First-principles data

Task: estimate the HSE06-D3//r2SCAN+rVV10 result for CoCp2 adsorbed on amorphous Si3N4 with 4.3 NH2 and 4.3 NH per nm² (coverage 0.86 per nm², intact) (remark: not checked against measurements; one small patch, and a learned potential made the glass; the surface is metastable, as it has a lower form).
Answer: adsorbate binding energy E_b (more negative = stronger binding) -0.78 eV

Task: estimate the RPBE//rev-vdW-DF2 result for adsorbed Al(N(CH3)2)Cl2 on the Al-terminated (100) facet of RuAl (remark: the same calculation in rev-vdW-DF2 missed its lab check).
Answer: adsorption energy ΔE_ads (exothermic negative) -1.67 eV and energy of formation from Al(s), CH4(g), NH3(g), HCl(g) and H2(g) -1.65 eV

Task: estimate the r2SCAN+rVV10 result for InMe3 adsorbed on bare α-quartz SiO2(0001), closed by siloxane bridges (coverage 0.70 per nm², intact) (remark: not checked against measurements).
Answer: adsorbate binding energy E_b (more negative = stronger binding) -0.55 eV

Q: What does optB88-vdW//rev-vdW-DF2 give for Ir(hfac)(CO)2 adsorbed on Ir(211) (hfac: hexafluoroacetylacetonate) (remark: the same calculation in rev-vdW-DF2 missed its lab check; some starts fell apart, so it may be short-lived)?
A: The adsorption energy ΔE_ads (exothermic negative) is -4.12 eV and the energy of formation from Ir(s), CH4(g), H2O(g), HF(g) and H2(g) is 9.48 eV.

Q: What does HSE06-D3//r2SCAN+rVV10 give for RuCp2 adsorbed on bare GaAs(110) (adsorbed without dissociation, 0.74/nm²) (remark: the same calculation in r2SCAN+rVV10 missed its lab check)?
A: The adsorbate binding energy E_b (more negative = stronger binding) is -0.82 eV.

Q: What does HSE06-D3//r2SCAN+rVV10 give for SiMe3Cl adsorbed on bare bixbyite Y2O3(111) (adsorbed without dissociation, 0.52/nm²) (remark: not checked against measurements; at best metastable, as a reacted form is lower in r2SCAN+rVV10)?
A: The adsorbate binding energy E_b (more negative = stronger binding) is -1.22 eV.

Task: estimate the RPBE-D3//r2SCAN+rVV10 result for atomic H adsorbed on 4H-SiC(000-1), with one H on each top C atom (coverage 1.02 per nm²) (remark: not checked against measurements).
Answer: adsorbate binding energy E_b (more negative = stronger binding) -0.06 eV and energy of adsorption from half an isolated H2 molecule 2.23 eV

Q: What does RPBE-D3//r2SCAN+rVV10 give for imidazole adsorbed on hydroxylated anatase TiO2(001), with 4.7 terminal OH per nm² (adsorbed without dissociation, 0.78/nm²) (remark: not checked against measurements; the real surface's reconstruction is left out)?
A: The adsorbate binding energy E_b (more negative = stronger binding) is -0.96 eV.

Task: estimate the rev-vdW-DF2 result for cyclo[C(CHCH2)CHCHCHCHCH] adsorbed on Ru(0001) precovered with 2.0 CN per nm² (cell cross-section 1.02 nm^2) (remark: this method missed its lab check on clean surfaces).
Answer: adsorption energy ΔE_ads (exothermic negative) -3.95 eV and shift in adsorption energy vs. the clean surface (positive if weaker) -0.20 eV

Q: What does RPA+rSE@PBEsol//r2SCAN+rVV10 give for pyridine adsorbed on bare monoclinic HfO2(001) (adsorbed without dissociation, 0.95/nm²) (remark: not checked against measurements; the surface is metastable, as it has a lower form; a bond of the surface opens)?
A: The adsorbate binding energy E_b (more negative = stronger binding) is -2.13 eV.

Q: What does rev-vdW-DF2 give for WCl5 adsorbed on Si-terminated tetragonal WSi2(112) precovered with 14.5 Si per nm² (1.24 nm² cell) (remark: this method missed its lab check on clean surfaces; the search may have missed a lower arrangement of the layer)?
A: The adsorption energy ΔE_ads (exothermic negative) is -2.85 eV and the shift in adsorption energy vs. the clean surface (positive if weaker) is 0.05 eV.

Q: What does r2SCAN+rVV10 give for ZrCl4 on the fully Si–H terminated Si(111) surface (adsorbed without dissociation, 0.87/nm²) (remark: not checked against measurements)?
A: The adsorbate binding energy E_b (more negative = stronger binding) is -0.36 eV.

Q: What does rev-vdW-DF2//r2SCAN+rVV10 give for SiMe3(OMe) adsorbed on fluorinated α-Al2O3(0001), with 15.3 bridging F per nm² (coverage 0.73 per nm², intact) (remark: not checked against measurements)?
A: The adsorbate binding energy E_b (more negative = stronger binding) is -0.36 eV.

Task: estimate the rev-vdW-DF2//r2SCAN+rVV10 result for PCl3 bound to hydroxylated monoclinic ZrO2(-111), areal density of bridging OH 4.5/nm² (adsorbed without dissociation, 0.75/nm²) (remark: not checked against measurements; at best metastable, as a reacted form is lower in r2SCAN+rVV10).
Answer: adsorbate binding energy E_b (more negative = stronger binding) -0.67 eV

Q: What does rev-vdW-DF2 give for MeSH adsorbed on bare CoSi2(111), ending in a Si-Co-Si trilayer (adsorbed without dissociation, 0.91/nm²) (remark: not checked against measurements)?
A: The adsorbate binding energy E_b (more negative = stronger binding) is -0.95 eV.

Task: estimate the rev-vdW-DF2 result for HCl adsorbed on Co(0001), with a full layer of H in fcc hollows (coverage 1.19 per nm², intact) (remark: not checked against measurements).
Answer: adsorbate binding energy E_b (more negative = stronger binding) -0.15 eV

Task: estimate the r2SCAN+rVV10//rev-vdW-DF2 result for SiH3OH adsorbed at the Ru/Si-terminated (110) face of CsCl-type RuSi (remark: the same calculation in rev-vdW-DF2 missed its lab check).
Answer: adsorption energy ΔE_ads (exothermic negative) -1.99 eV and ΔE_f (vs. H2O(g), SiH4(g), H2(g)) -2.67 eV

Q: What does RPA@PBEsol//r2SCAN+rVV10 give for HCl adsorbed on bare Pt(111) (coverage 0.94 per nm², intact) (remark: not checked against measurements; at best metastable, as a reacted form is lower in r2SCAN+rVV10)?
A: The adsorbate binding energy E_b (more negative = stronger binding) is -0.13 eV.

Q: What does rev-vdW-DF2 give for SiMe3Cl adsorbed on bare TiN(111), ending in Ti (adsorbed without dissociation, 1.08/nm²) (remark: the same calculation in r2SCAN+rVV10 missed its lab check; at best metastable, as a reacted form is lower in r2SCAN+rVV10)?
A: The adsorbate binding energy E_b (more negative = stronger binding) is -0.97 eV.

Task: estimate the rev-vdW-DF2 result for MoF6 on F-precovered Mo(110) (7.1 F/nm²) (cell cross-section 1.12 nm^2) (remark: this method missed its lab check on clean surfaces; the layer rearranges into a higher form than its reference, and a lower one may exist; an adsorbed state may be short-lived).
Answer: adsorption energy ΔE_ads (exothermic negative) -1.87 eV and shift in adsorption energy vs. the clean surface (positive if weaker) 0.72 eV

Task: estimate the rev-vdW-DF2//r2SCAN+rVV10 result for CF3COOH adsorbed on monolayer MoS2 (freestanding) (adsorbed without dissociation, 0.72/nm²) (remark: not checked against measurements).
Answer: adsorbate binding energy E_b (more negative = stronger binding) -0.31 eV

Q: What does RPBE-D3//r2SCAN+rVV10 give for SiCl4 adsorption on GaN(0001) covered by NH2 on 0.75 and NH3 on 0.25 of the top Ga atoms (adsorbed without dissociation, 0.95/nm²) (remark: not checked against measurements; the slab has an unscreened polarization field; at best metastable, as a reacted form is lower in r2SCAN+rVV10)?
A: The adsorbate binding energy E_b (more negative = stronger binding) is -0.37 eV.

Q: What does RPBE//rev-vdW-DF2 give for Rh(acac)(cod) adsorbed on Rh(111) precovered with 10.2 Si per nm² (1.57 nm² cell, acac: acetylacetonate, cod: 1,5-cyclooctadiene) (remark: the same calculation in rev-vdW-DF2 missed its lab check on clean surfaces; a bond is so stretched that an adsorbate may be little more than its pieces; an adsorbed state may be short-lived)?
A: The adsorption energy ΔE_ads (exothermic negative) is -1.33 eV.

Q: What does RPBE//rev-vdW-DF2 give for MoF6 on (110)-oriented tetragonal MoSi2 with a mixed Mo/Si terminating layer (remark: the same calculation in rev-vdW-DF2 missed its lab check)?
A: The adsorption energy ΔE_ads (exothermic negative) is -1.13 eV and the E_f [reference phases: Mo(s), HF(g), H2(g)] is -2.27 eV.

Task: estimate the RPBE//rev-vdW-DF2 result for SiH3CH3 adsorbed on Cu(111) (remark: the same calculation in rev-vdW-DF2 missed its lab check).
Answer: adsorption energy ΔE_ads (exothermic negative) 0.38 eV and ΔE_f (vs. CH4(g), SiH4(g), H2(g)) 0.70 eV

Q: What does rev-vdW-DF2//r2SCAN+rVV10 give for NH3 on an unsupported h-BN monolayer (adsorbed without dissociation, 0.74/nm²) (remark: not checked against measurements)?
A: The adsorbate binding energy E_b (more negative = stronger binding) is -0.13 eV.

Q: What does rev-vdW-DF2 give for Ta(110) with adsorbed CH4 and no other surface species or termination layer (adsorbed without dissociation, 0.81/nm²) (remark: the same calculation in r2SCAN+rVV10 missed its lab check)?
A: The adsorbate binding energy E_b (more negative = stronger binding) is -0.11 eV.

Q: What does rev-vdW-DF2//r2SCAN+rVV10 give for benzotriazole adsorbed on bare Cu2O(111) (adsorbed without dissociation, 0.81/nm²)?
A: The adsorbate binding energy E_b (more negative = stronger binding) is -1.75 eV.

Q: What does ωB97M-V//r2SCAN+rVV10 give for the SF6 adsorption complex on Si0.5Ge0.5(100)-(2x1) at an chlorine coverage of one atom per dimer atom (adsorbed without dissociation, 0.82/nm²) (remark: not checked against measurements; one random arrangement of the alloy)?
A: The adsorbate binding energy E_b (more negative = stronger binding) is -0.19 eV.

Task: estimate the rev-vdW-DF2//r2SCAN+rVV10 result for pyridine adsorbed on a free sheet of graphene (adsorbed without dissociation, 0.77/nm²).
Answer: adsorbate binding energy E_b (more negative = stronger binding) -0.42 eV

Task: estimate the r2SCAN+rVV10 result for AlMe3 adsorbed on bare rutile SnO2(110) (adsorbed without dissociation, 0.78/nm²) (remark: not checked against measurements; the gap nearly closes, so it's sensitive to the cell and method; depends on the slab's thickness; counts from the monomer, though the vapour can be largely dimers; at best metastable, as a reacted form is lower in r2SCAN+rVV10).
Answer: adsorbate binding energy E_b (more negative = stronger binding) -1.86 eV